ZrTa3Al2C2 (P3m1, trigonal); LDA; DOS near EF (about ±0.2 eV): 0.349 states/eV per atom
Cu3Si (P63/mmc); HSE06; DOS near EF (about ±0.2 eV): 0.255 states/eV per atom; energy difference ΔE with respect to the I4/mmm phase: -11.87 meV per atom
Ba2MgPd (R3m, rhombohedral); HSE06; DOS near EF (about ±0.2 eV): 0.704 states/eV per atom; average electron speed at the Fermi level: 3.271 10⁵ m/s
Pt2CuGa (I4/mmm, tetragonal); HSE06; DOS near EF (about ±0.2 eV): 0.196 states/eV per atom; average electron speed at the Fermi level: 12.29 10⁵ m/s
Ba2CoAuN (P4/mmm, tetragonal), at 4.5 GPa; rev-vdW-DF2; DOS near EF (about ±0.2 eV): 0.448 states/eV per atom
Sr2Y (I4/mmm), on the lattice of Sr2Ca; LDA (remark: doubtful); DOS near EF (about ±0.2 eV): 2.167 states/eV per atom
CaPdGa6 (P4/mmm, tetragonal); r²SCAN+rVV10+SOC; DOS near EF (about ±0.2 eV): 0.239 states/eV per atom
AuIn (P63/mmc); LDA (VWN); DOS near EF (about ±0.2 eV): 0.431 states/eV per atom; average electron speed at the Fermi level: 10.06 10⁵ m/s
CaNb2Ir2 (I4/mmm); optB88-vdW; DOS near EF (about ±0.2 eV): 0.557 states/eV per atom
Ta2WVC2 (Pm, monoclinic); HISS; DOS near EF (about ±0.2 eV): 0.345 states/eV per atom
FePt2 (Immm, orthorhombic); r2SCAN; DOS near EF (about ±0.2 eV): 0.566 states/eV per atom; average electron speed at the Fermi level: 5.167 10⁵ m/s; near-EF spin polarization: -24.84 %; max. atomic spin moment ms: 3.388 μB
Heusler TiRu2Ga; HISS; DOS near EF (about ±0.2 eV): 0.610 states/eV per atom; average electron speed at the Fermi level: 4.045 10⁵ m/s
PdAuZn (I4mm, tetragonal), +2.25% biaxial strain in the (001) plane; LDA; DOS near EF (about ±0.2 eV): 0.337 states/eV per atom; average electron speed at the Fermi level: 8.207 10⁵ m/s; energy difference ΔE with respect to the unstrained lattice: 3.039 meV per atom; average in-plane stress (tensile positive): 1.683 GPa
ordered Ba0.5Sr0.5Mg2InGa (Amm2, orthorhombic); LDA; DOS near EF (about ±0.2 eV): 0.509 states/eV per atom
Sc2Se (I4/mmm, tetragonal), on the lattice of Sc2Te; optB86b-vdW; DOS near EF (about ±0.2 eV): 0.977 states/eV per atom
MnCo2AuN (P4/mmm, tetragonal), on the lattice of MnCo2CuN; LDA; DOS near EF (about ±0.2 eV): 1.026 states/eV per atom; near-EF spin polarization: -21.44 %; max. atomic spin moment ms: 1.618 μB
Mg3Au2In (P4/mmm, tetragonal); HSE06; DOS near EF (about ±0.2 eV): 0.269 states/eV per atom
SrRh2B2N (I4/mmm, tetragonal), at 5 GPa; HSEsol; DOS near EF (about ±0.2 eV): 0.134 states/eV per atom
BaYAu2 (P4/mmm, tetragonal); HSE12s+SOC (remark: doubtful); DOS near EF (about ±0.2 eV): 0.678 states/eV per atom
Ba2AuIn3 (Cm, monoclinic); optB88-vdW; DOS near EF (about ±0.2 eV): 0.680 states/eV per atom
HfPtSSe3 (P3m1, trigonal), at 3 GPa; v2-sregTM; DOS near EF (about ±0.2 eV): 0.095 states/eV per atom
MoIr3 (P63/mmc, hexagonal), -1.2% biaxial strain in the (11-20) plane; LDA; DOS near EF (about ±0.2 eV): 0.589 states/eV per atom
V2CAl (R-3m, rhombohedral); r2SCAN; DOS near EF (about ±0.2 eV): 0.870 states/eV per atom; average electron speed at the Fermi level: 2.468 10⁵ m/s; polarization-averaged intraband plasma energy: 3.953 eV; in-plane Drude plasma frequency: 4.016 eV; bare c-axis plasma frequency ωp,c: 3.822 eV; bulk resistivity × MFP, directional mean: 9.460 10⁻¹⁶ Ω m²
ZrCoNiSi2 (I-4m2, tetragonal); MS-PBEl; DOS near EF (about ±0.2 eV): 0.397 states/eV per atom; near-EF spin polarization: 9.21 %; max. atomic spin moment ms: 0.927 μB